Calculated properties

Cu4 Ge1 Zn1 (space group #63)
functional: DFT-r2SCAN
resistivity–mean free path product along the worst axis: 15.3 ×10⁻¹⁶ Ω m²

U2Pd2In (space group P4/mbm)
functional: DFT-r2SCAN
resistivity–mean free path product along the worst axis: 24.0 ×10⁻¹⁶ Ω m²